Calculated properties

crystal & symmetry & system & method & theoretical widest gap near the Fermi level [eV] & theoretical gap between filled and empty levels [eV] \\
\hline
Ruddlesden-Popper Ba2ZrO4 & I4/mmm & Pd substituting for Zr, 1 in 5 & HSE06 & 3.701 & 3.701 \\